Simulation summary

Calculations on a Ga–Co defect pair (Ga_Si–Co_i) in silicon (ground-state configuration in each charge state) with r2SCAN yield a relaxation volume (charge 0) of 4.6 Å³, a slope of the formation energy with tensile biaxial strain in the (001) plane (charge 0) of -35 meV/%, a slope of the formation energy with tensile strain under uniaxial stress along [110] (charge 0, minimum over orientations) of -21 meV/% and a slope of the formation energy with tensile strain under uniaxial stress along [110] (charge 0, maximum over orientations) of -12 meV/%. Calculations on an In atom (with a share of the trapped electrons; neighbours O at 2.11, 2.20 and 2.37 Å; nearest metal Zn at 2.81 Å; 2.67 Å from the defect) at an O vacancy holding one H (charge -1; as H on metal; the missing O was bonded to 1 In, 1 Ga and 1 Zn; nearest metals Zn at 1.6 Å, Ga at 2.1 Å, In at 2.7 Å, In at 3.6 Å and In at 3.7 Å) in low-density non-crystalline InGaZnO4 (mass density 5.24 g/cm³) with HSE06 ΔSCF on r2SCAN geometries (remark: not checked against measurements; a learned potential made the glass; metals trap two of the electrons, and in HSE06 such forms are almost never as stable as charge +1; includes a lasting rearrangement of the glass; without the cell's charged background, about 0.2 eV higher per unit of positive charge) yield a core-level In 3d binding-energy shift (relative to its element's mean in the defect-free film) of -0.18 eV. With r2SCAN+rVV10, we obtain for a freestanding (100)-oriented antipolar Pbca ZrO2 thin film with a thickness of 6 cation layers (Miller indices refer to a 10.1 × 5.3 × 5.1 Å cell, 1 O per 27 Å² cell on each surface replaced by 2 Cl each) (remark: not checked against measurements) a mean bond length of Cl bound to 2 cations (at the surface) of 2.62 Å, a mean Bader charge of Cl bound to 2 cations (at the surface) of -0.64 e, a mean bond length of O bound to 2 cations (at the surface) of 1.91 Å, a mean Bader charge of O bound to 2 cations (at the surface) of -1.14 e, a mean bond length of O bound to 4 cations (at the surface) of 2.19 Å and a mean Bader charge of O bound to 4 cations (at the surface) of -1.36 e. Calculations on hcp-Ru symmetric tilt GB, GB plane (33-64), tilt axis [1-100] with r2SCAN (remark: not checked against measurements; a lower structure may exist; may depend on the cell's size) yield a work of separation of 5.08 J/m². With r2SCAN+rVV10, we obtain for one Kr atom in a-SiO2 (at the transition state in the bottleneck of one simulation cell, within a ring of 9 Si and 9 O, centered 2.18 Å from the nearest atom of the unperturbed glass, shortest contact Kr···O 2.70 Å) (remark: a learned potential made the glass) a Bader charge of Kr of 0.02 e, a largest displacement of an atom of the glass of 0.58 Å and a strain energy of the glass of 0.87 eV. Calculations on cyclo[C(CHCH)CHCHCHCH]* + O* → cyclo[C(CHCH)CCHCHCH]* + OH* on Rh(211) with RPBE//rev-vdW-DF2 yield an activation barrier from the separately adsorbed reactants of 1.41 eV. With r2SCAN, we obtain for layered Y-doped Pca2₁ ZrO2, Y on 6.25% of cation sites filling adjacent cation planes ⊥ b in turn, with compensating vacancies on 1.56% of O sites (cell and ions relaxed to zero stress, Zr30Y2O63 cell, single-domain state, 1 along the long axis, 3 along P measured from the fluorite phase) (remark: not checked against measurements) an elastic constant C11 of 338 GPa, an elastic constant C22 of 371 GPa, an elastic constant C33 of 368 GPa, an elastic constant C23 of 121 GPa, an elastic constant C13 of 101 GPa and an elastic constant C12 of 131 GPa. With r2SCAN on r2SCAN+rVV10 geometries, we obtain for a C atom (in C3H7AlO; bonded to H, O and 2 C) of the adsorbed product of the step O-H* + O-AlMe(OiPr)* → (O)2Al(OiPr)* + CH4 (earlier: AlMe2(OiPr) monomer binds at O-H and loses Me as CH4) on hydroxylated α-Al2O3(0001) (15.3 bridging OH/nm²) (adsorbed at a surface density of 0.73 × 10¹⁴ per cm²) (remark: the product may have lower forms) a Bader charge of C (ground state) of 0.63 e, a Bader charge of C (with the core hole, counting its charge) of -0.51 e and an adsorbate's gain of Bader electrons with the core hole (which overstates the charge transfer) of 0.08. Calculations on the aqueous oxidation of the Si-Si bond of Si(SiH3)2(OH)-SiH3 (a cluster model of silicon) by H2O2 with F⁻ (3 more explicit waters, c(etchant) = 1 mol/L, etchant preassembled, oxidation in multiple steps) with ωB97M-V/SMD//B3LYP-D4 (remark: this method missed its lab check) yield an electronic energy of the reactant complex relative to the separated reactants of -47.0 kJ/mol, an electronic energy of the first transition state relative to the separated reactants (Si-O forms and H transfer) of 11.8 kJ/mol, an electronic energy of the intermediate relative to the separated reactants (with the bond whole) of 5.9 kJ/mol, an electronic energy of the second transition state relative to the separated reactants (Si-O forms, Si-Si breaks, O-O breaks and H transfer) of 32.9 kJ/mol and an electronic energy of the product complex relative to the separated reactants of -563.3 kJ/mol. With r2SCAN, we obtain for Ta-for-Al substitution at the (101)[010] symmetric tilt grain boundary in the θ phase CuAl2 (X_Al substitutional at the GB, distance to GB plane 3.5 Å, one X atom per 0.92 nm²) (remark: not checked against measurements; a lower structure of the clean boundary exists) a segregation energy from a substitutional site in bulk CuAl2 (negative if bound) of 0.23 eV. With PBE0-D3(BJ), we obtain for the gas-phase reaction Pt(CH3)2(CO)2 → Pt(CH3)2(CO) + CO (remark: not checked against measurements) a reaction enthalpy at 298 K of 152.1 kJ/mol and a reaction entropy at 298 K and 1 bar of 154 J/(mol K). With LDA, we obtain for an anatase TiO2 supercell of 16 formula units with 2 Ti replaced by Lu and 1 O vacancy (lowest-energy configuration found, zero stress, space group Pm, axes of the ideal anatase cell with a ≤ b) (remark: the same calculation in r2SCAN+rVV10 missed its lab check; functionals disagree on whether it's polar; the cell is polar, so this may be a frozen ferroelectric's response) a soft-mode frequency along a of 48 cm-1, a soft-mode frequency along b of 43 cm-1, a soft-mode frequency along c of 319 cm-1, a soft-mode share of the ionic permittivity along a of 0.25, a soft-mode share of the ionic permittivity along b of 0.63 and a soft-mode share of the ionic permittivity along c of 0.13. With r2SCAN+rVV10//rev-vdW-DF2, we obtain for the cyclo[CCHCHCHCH](a) → CHCHCHCHC(a) step on a TiN(100) slab with mixed N–Ti termination (remark: not checked against measurements) a reaction energy (each species adsorbed separately) of 1.59 eV. With rev-vdW-DF2//r2SCAN+rVV10, we obtain for the reaction [C4H10N]H* + RuO4 → [C4H10N]ORuO2(OH)* at a full inhibitor layer of butylamine (bound by BuNH2 → C4H11N*; 1.7 per nm²), less one molecule per cell, on a-Si3N4 with 4.3 NH2/nm² and 4.3 NH/nm² (cell footprint 1.16 nm²) (remark: not checked against measurements; a higher saddle may lie on the way; a lower path may exist; an unconfirmed saddle; its edge-sharing tetrahedra may be unusually reactive; one patch of a glass that a learned potential made; the adsorbed precursor is ionized, so this holds only at about one per cell; the slab has a lower form) an activation barrier (from the adsorbed state) of 1.00 eV. With r2SCAN+rVV10//rev-vdW-DF2, we obtain for the surface reaction C2H4(ads) + O(ads) → CH2CH(ads) + OH(ads) on Mo(321) (remark: the same calculation in rev-vdW-DF2 missed its lab check) an activation barrier from the separately adsorbed reactants of 1.33 eV. With r2SCAN+rVV10, we obtain for a single Ru adatom on Cu(110) (remark: the adatom is metastable, as it's lower once it enters or rearranges the surface) a distance to the nearest Cu atom (at its lowest site) of 2.44 Å, a height above the clean surface's outermost atom (at its lowest site) of 1.19 Å, a Bader charge (at its lowest site) of -0.04 e and a magnitude of its Hirshfeld spin moment (at its lowest site) of 2.22 μB.